Crystal & System & Method & Remark & Shortest hydrogen–silicon distance, from the molecule to the surface [Å] & Height of the precursor Ru atom above the topmost heavy atom of the undisturbed layer [Å] & net Bader charge on the adsorbed molecule [e] \\
\hline
methylated amorphous SiO2 (a model of SiOCH), with 2.8 Si-CH3 and 1.4 OH per nm² & dicarbonyl(cyclopentadienyl)(ethyl)ruthenium adsorbed on a full inhibitor layer of (dimethylamino)trimethylsilane (bound by SiMe3(NMe2) + H* → SiC3H9* + C2H7N; 0.7 per nm²), 1.45 nm² cell & r2SCAN+rVV10 & one patch of a glass that a learned potential made; the slab may have a lower form & 2.98 & 0.5 & 0.01 \\